DFT results

Task: estimate the r²SCAN result for Zr at the Σ9 symmetric tilt grain boundary with [1-10] tilt axis and (221) habit plane in fcc Cu (one solute per 0.77 nm² of boundary area) (remark: not checked against measurements).
Answer: free-surface segregation energy from a substitutional site in bulk Cu (negative if bound) (solute at its most stable site on either fracture surface) -0.48 eV

Task: estimate the HSE06 on r²SCAN geometries result for an O atom (bonded to 3 In; 3.55 Å from the defect) at an O vacancy (charge 0; the missing O was bonded to 3 In and 1 Zn; nearest metals In at 1.7 Å, In at 1.9 Å, Zn at 2.2 Å, In at 2.7 Å and In at 3.5 Å) in amorphous In-Ga-Zn-O (In:Ga:Zn = 5:1:3) (remark: such values missed their lab check; a learned potential made the glass).
Answer: quadrupole coupling C_Q of ¹⁷O 4.45 MHz

Q: What does r²SCAN+rVV10 give for Ba-Mo co-doped m-ZrO2 (P21/c), 6.25 cat% Ba and 6.25 cat% Mo (σ = 0, single SQS configuration, Zr28Ba2Mo2O64) (remark: not checked against measurements; the monoclinic phase is strongly distorted)?
A: The Hill bulk modulus is 158 GPa and the Hill shear modulus is 63 GPa.

Task: estimate the HSE06 on r²SCAN geometries result for an O atom (bonded to 3 In; to 4 In without the defect; 2.76 Å from the defect) at an O vacancy holding one H (charge +1; as H on metal; the missing O was bonded to 4 In; nearest metals In at 1.9 Å, In at 2.2 Å, In at 2.3 Å, In at 2.5 Å and In at 3.7 Å) in amorphous In2O3 (remark: such values missed their lab check; a learned potential made the glass; the sign means little, as η is near 1).
Answer: quadrupole coupling C_Q of ¹⁷O -3.90 MHz

Task: estimate the ωB97M-V//ωB97X-D3(BJ) result for the electron-induced ion-pair dissociation of gaseous CoH(CO) into CO⁺ and CoH⁻ (remark: not checked against measurements; the double hybrid and the other functionals disagree; a ground state's spin is unsure).
Answer: thermochemical threshold energy at 0 K 14.94 eV

Task: estimate the r²SCAN-D4//ωB97X-D3(BJ) result for the gas-phase dissociative electron attachment e⁻ + TaF4(NHtBu) → TaF3(NHtBu) + F⁻ (remark: not checked against measurements).
Answer: thermochemical threshold energy at 0 K 2.95 eV

Task: estimate the r²SCAN+rVV10 result for wurtzite Al0.67Sc0.33N doped with 16.7% Ga on the cation sites (uniform switching path through layered-hexagonal, (0001) film, ε_biax = -1%, one quasirandom Al24Sc16Ga8N48 cell) (remark: not checked against measurements).
Answer: switching barrier 334.6 meV per formula unit and energy of the reversed state relative to the start, with the dopants left in place 1.7 meV per formula unit

Q: What does r²SCAN+rVV10 give for a gain peak (mostly the O-H stretch of hydrogen-bonded OH bonded to Si; the lower in wavenumber of 2 such) in the infrared difference spectrum (after less before, reacting groups only, field normal to the surface, 20 cm-1 line width) of the step O-H* + Mo(NtBu)2(NMe2)2 → O-Mo(NtBu)2(NMe2)* + HNMe2 on α-cristobalite SiO2(101) with 4.9 single silanols per nm² (1.6 nm² cell) (remark: not checked against measurements; the product may have lower forms)?
A: The infrared intensity gained (per cell, as that of one line of the same height) is 400 km/mol.

Task: estimate the DFT-LDA result for Ti-doped t-ZrO2 (P42/nmc, 18.8% Ti on cation sites) (σ = 0, single SQS configuration, Zr26Ti6O64) (remark: not checked against measurements; the tetragonal cell is distorted, and is tetragonal only on average).
Answer: shortest edge of the pseudocubic cell 4.993 Å, middle edge of the pseudocubic cell 4.994 Å and longest edge of the pseudocubic cell 5.143 Å

Task: estimate the PBEsol ΔSCF on r²SCAN+rVV10 geometries result for a surface Si atom (bonded to H, 2 Si and 4 Ti; level with the adsorbate-free surface's top heavy atom) beside reacted SiHMe3 (split into C3H9Si (on Si and Ti) and H (on Si and Ti)) on bare C54-TiSi2(001) (coverage 0.64 per nm²) (remark: its lab check passed, but had no case like this; the thin slab distorts; the surface is metastable, as it has a lower form; other products may be lower).
Answer: core-level Si 2p3/2 binding energy (from the Fermi level, calibrated to one measured line) 99.62 eV and core-level Si 2p3/2 binding-energy shift (relative to the substrate's own line) 0.47 eV

Q: What does HSE06-D3(BJ)//r²SCAN+rVV10 give for the reaction Cl* + H* → HCl(g) (recombinative desorption) at neighbouring atoms of two dimers in one row (Si-Cl and Si-H) on hydrogen-covered Si(001)-(2×1) surface, apart from the reaction site, with one gallium atom directly underneath that site (in-plane supercell area 2.36 nm²) (remark: not checked against measurements)?
A: The reaction energy (to the separated products) is 2.22 eV.

Q: What does transition-state theory on optB88-vdW//r²SCAN+rVV10 give for the reaction SiH2(NEt2)2 → SiH(NEt2)2* + H* (SiH2(NEt2)2 = bis(diethylamino)silane) at a full inhibitor layer of (dimethylamino)trimethylsilane (bound by SiMe3(NMe2) → SiC5H14N* + ½ H2; 2.0 per nm²) on W(110) (clean surface) (supercell area 1.48 nm², p_gas = 10 Pa) (remark: not checked against measurements; from a constrained structure, not a true saddle; the inhibitors move aside, over an unknown barrier; the top may be a constrained point on the way into the layer; with estimated vibrations)?
A: The log10 of the net rate per site in s⁻¹, ignoring competing reactions (150 °C) is -1.3, the log10 of the net rate per site in s⁻¹, ignoring competing reactions (250 °C) is -1.6 and the log10 of the net rate per site in s⁻¹, ignoring competing reactions (350 °C) is -1.8.

Task: estimate the r²SCAN+rVV10 result for the reaction Si-CH3 + NH3 → Si-NH2 + CH4 of one molecule with one Si-CH3 bond in a-SiC:H (42 at.% H, Si40C44H60) (single 1.85 Å bond chosen for low E_TS, 4 C around the attacked Si, 3 H and 1 Si around the leaving C, whose other bonds make 105°, 111° and 116° with this one) (remark: this method missed its lab check on reaction energies; the glass is a bond-switching model).
Answer: free energy of reaction (each gas at 1 bar, with the by-product removed to the gas, 25 °C) -0.84 eV, free energy of reaction (each gas at 1 bar, with the by-product removed to the gas, 400 °C) -0.84 eV and free energy of reaction (each gas at 1 bar, with the by-product removed to the gas, 900 °C) -0.84 eV

Q: What does PBE0-D3(BJ)//ωB97X-D3(BJ) give for the gas-phase dissociative electron attachment e⁻ + RuMe(CO)2 → RuMe(CO)⁻ + CO (remark: not checked against measurements; a ground state's spin is unsure)?
A: The thermochemical threshold energy at 0 K is 0.65 eV.

Task: estimate the r²SCAN+rVV10 result for a cubic-derived (Fm-3m) HfO2 (111) film with 5 layers of metal ions and vacuum on both sides (at -3% biaxial strain, bare, held to its symmetry) (remark: not checked against measurements; keeps its phase only while its symmetry is held).
Answer: mean cation Bader charge in cation layer 1 (counted from the surface, mean of both faces) 2.68 e, mean cation Bader charge in cation layer 2 (counted from the surface, mean of both faces) 2.69 e and mean cation Bader charge in cation layer 3 (counted from the surface, mean of both faces) 2.69 e

Q: What does DD-RSH-CAM give for interstitial Ti in YAG (Y3Al5O12) in Ia-3d (remark: a lower state may be missing; this method missed its lab check on levels)?
A: The zero phonon line (electron capture at charge +4) is 4.53 eV, the relaxation energy (electron capture at charge +4) is 1.68 eV, the mean phonon energy (electron capture at charge +4) is 75 meV, the classical barrier to nonradiative capture (electron capture at charge +4) is 1.21 eV, the emission peak if radiative (electron capture at charge +4) is 2.85 eV and the emission width at 300 K (electron capture at charge +4) is 0.88 eV.

Q: What does r²SCAN ΔSCF on HSE06 geometries give for a Zn atom (bonded to 4 O at 1.89 to 2.19 Å; 2.9 Å from the defect's centre; 0.4 Å into the amorphous InGa3Zn2O8 from the interface) at an O vacancy with added 2 H (charge +4; 1.1 Å into the amorphous Al2O3 from the interface) in a stack of a-Al2O3 on a-InGa3Zn2O8 (remark: atoms' shifts narrowly missed their lab check; one small model of the interface; includes a wider rearrangement of the stack; atoms move off their sites; the passivant doesn't stay bonded at the defect)?
A: The core-level Zn 2p binding-energy shift (relative to the mean line inside the amorphous InGa3Zn2O8 without the defect) is 1.89 eV.

Q: What does PBEsol on r²SCAN+rVV10 geometries give for a capacitor at V = 0 (film: wurtzite GaN (0001), both electrodes: TiN (111) with Ti termination) (8 cation layers thick, rock-salt TiN strained to match the film, abrupt interfaces, single domain) (remark: the same calculation in HSE06 missed its lab check; the electrode is strained by up to 6.6%; carriers spilled into the film in r2SCAN+rVV10, so barriers and fields reflect a pinned band edge, not the interface; in GaN, electron barriers came out too high and hole barriers too low)?
A: The electron barrier (interface that the polarization points away from) is -0.10 eV, the electron barrier (interface that the polarization points toward) is 0.49 eV, the hole barrier (interface that the polarization points away from) is 2.00 eV and the hole barrier (interface that the polarization points toward) is 1.41 eV.

Q: What does optB88-vdW//rev-vdW-DF2 give for Cu(P(CH3)3)(acac) adsorbed on Al-terminated θ-CuAl2(001) (acac: acetylacetonate) (remark: the same calculation in rev-vdW-DF2 missed its lab check on binding energies; a bond is so stretched that an adsorbate may be little more than its pieces)?
A: The harmonic free energy of adsorption at 10 Pa (200 °C) is -2.38 eV, the harmonic free energy of adsorption at 10 Pa (300 °C) is -2.05 eV and the harmonic free energy of adsorption at 10 Pa (400 °C) is -1.72 eV.

Q: What does transition-state theory on rev-vdW-DF2//r²SCAN+rVV10 (no better than guessing on published processes) give for the initial uptake of RuO4 after the inhibitor 1,3-dimethylimidazol-2-ylidene (100 Pa; a full layer wherever it stays) on TiN(100) (bare) versus OH-terminated a-SiO2 at 4.1 per nm² (precursor pressure of 10 Pa) (remark: this method missed its lab check on sticking probabilities; first steps on ideal surfaces, not a film's selectivity; one patch of a glass that a learned potential made; the limits are for a further step that takes 1 s or no time; the slab has a lower form; this approach missed its lab check on selectivity; uptake on SiO2 may be too high; uptake on TiN(100) is rough)?
A: The lower limit of log10 of the uptake rate on TiN(100) over that on SiO2 (350 °C) is 9.6 and the upper limit of log10 of the uptake rate on TiN(100) over that on SiO2 (350 °C) is 21.9.

Task: estimate the HSE06 ΔSCF on r²SCAN geometries result for a tin atom occupying an arsenic lattice site in zincblende gallium monoarsenide in F-43m (charge -1, atom: Ga with 3 As at 2.46 Å and 1 Sn at 2.53 Å, 2.5 Å from the defect) (remark: such values missed their lab check, which had only other elements; one k-point can split like atoms by about 0.3 eV).
Answer: core-level Ga 2p binding-energy shift (relative to the perfect crystal) -0.70 eV

Q: What does r²SCAN give for oxygen interstitial (O_i) in a-InGaZnO4 quenched at a rate of 270 K/ps (charge -2, as an oxide ion, with O bonded to Ga at 1.97 Å, Zn at 2.09 Å, In at 2.19 Å, In at 2.30 Å) (remark: a learned potential made the glass)?
A: The highest harmonic wavenumber of the defect's atoms, with the host held is 506 cm-1 and the Bader charge of that O is -1.30 e.

Q: What does ωB97X-D3(BJ) give for gaseous HfCpF3⁻ (doublet, anion of: (cyclopentadienyl)trifluorohafnium) (remark: the ion is at best metastable)?
A: The zero-point energy is 2.420 eV.

Q: What does LAK on r²SCAN geometries give for an O atom (neighbours Ga at 1.85 Å (which has 3 O), In at 2.26 Å (6 O), In at 2.35 Å (6 O), In at 2.51 Å (7 O); 3.23 Å from the defect) at an O vacancy (charge +1; the missing O was bonded to 3 In and 1 Ga; nearest metals In at 1.9 Å, Ga at 2.0 Å, In at 2.7 Å, In at 2.7 Å and In at 3.6 Å) in amorphous In-Ga-Zn-O (In:Ga:Zn = 3:1:1) (remark: a learned potential made the glass; this form is never the stable one in HSE06)?
A: The net s spin on the atom (in its PAW sphere) is 0.003 electrons and the net p spin on the atom (in its PAW sphere) is 0.044 electrons.

Task: estimate the rev-vdW-DF2//r²SCAN+rVV10 result for Pt(MeCp)Me3 adsorbed on bare monoclinic ZrO2(-111) (molecularly adsorbed at 0.75 per nm²) (remark: not checked against measurements).
Answer: adsorption energy (negative if bound) -0.84 eV

Q: What does TASK give for a near-interface interstitial H atom in the pseudomorphic Al0.25Ga0.75N-on-GaN(0001) stack (2.5 Å into the Al0.25Ga0.75N from interface 1, the Ga face, (0001), of GaN against Al0.25Ga0.75N, bonded to 1 Ga + 1 N at charge +1, bonded to 1 Al + 2 Ga at charge -1) (remark: one site in one model; shallow levels aren't counted; its depth differs with its charge)?
A: The stable charge with the Fermi level at the VBM of GaN is 1 e and the stable charge with the Fermi level at the CBM of GaN is -1 e.

Task: estimate the transition-state theory on RPBE with PBEsol's prefactor result for one adsorbed Cu atom on an Ir(110) substrate (remark: the same calculation in r2SCAN+rVV10 missed its lab check on barriers).
Answer: rate per path of hopping in the easiest direction (25 °C) 1600 s⁻¹, rate per path of hopping in the easiest direction (100 °C) 120000 s⁻¹, rate per path of hopping in the easiest direction (250 °C) 1.5e+07 s⁻¹ and rate per path of hopping in the easiest direction (400 °C) 2.3e+08 s⁻¹

Task: estimate the r²SCAN+rVV10 on rescaled rev-vdW-DF2 geometries result for Br in place of one Mo atom 2.1 Å below the Mo(110) surface (remark: the same calculation in rev-vdW-DF2 missed its lab check on pure metals).
Answer: substitution energy (Br taken from gaseous HBr minus ½ H2, Mo returned to solid Mo) 4.11 eV and segregation energy (from the like site 4.4 Å deep, negative if this site is favored) 0.24 eV

Task: estimate the DFT-LDA result for Hf0.5Zr0.5O2:(Y,W) in the polar Pca2₁ phase, on 12.5% and 6.25% of cation sites respectively (mechanically free, single Hf13Zr13Y4W2O64 SQS, monodomain, long axis as 1, polarization as 3, sign of P taken from the fluorite reference) (remark: not checked against measurements).
Answer: piezoelectric constant d33 -3.7 pm/V, piezoelectric constant d31 -2.2 pm/V, piezoelectric constant d32 -2.3 pm/V, piezoelectric constant d15 -2.3 pm/V, piezoelectric constant d24 9.0 pm/V and piezoelectric constant d33,f of a clamped film (along c) -5.17 pm/V

Task: estimate the GGA-PBEsol result for the jump of one matrix titanium atom into an adjacent vacant titanium site in Ti5Si3 (pentatitanium trisilicide) in P63/mcm (Ti(6g) → equivalent site, jump length 3.16 Å, fractional displacement (0, 0.25, 0.5)) (remark: not checked against measurements; not relaxed in its magnetic state).
Answer: energy barrier 2.06 eV

Task: estimate the r²SCAN+rVV10 result for one NH3 molecule in porous carbon-doped oxide (SiCOH) with a methyl-to-silicon ratio of 2:3 (Si27C18O45H54 supercell) (at the transition state in the bottleneck of one simulation cell, centered 2.69 Å from the nearest atom of the unperturbed glass, shortest contact H···O 2.36 Å) (remark: the glass is a bond-switching model; the top is approximate, as no saddle converged).
Answer: Bader charge of the molecule 0.00 e, longest bond length in the molecule 1.019 Å, largest displacement of an atom of the glass 0.17 Å and strain energy of the glass 0.01 eV

Task: estimate the DFT-LDA result for (La, Al) co-substituted perovskite SrTiO3 (1 La on Sr sites and 1 Al on Ti sites per 4 formula units) (lowest-energy configuration found, (001) film under -2% biaxial strain, space group P2, pseudocubic axes with a ≤ b) (remark: not checked against measurements; for one orientation of the dopants).
Answer: lattice constant a 3.749 Å, lattice constant b 3.749 Å, lattice constant c 3.906 Å, volume per formula unit 54.89 Å³ and mean bond angle at the anions that join octahedra 169.7 degrees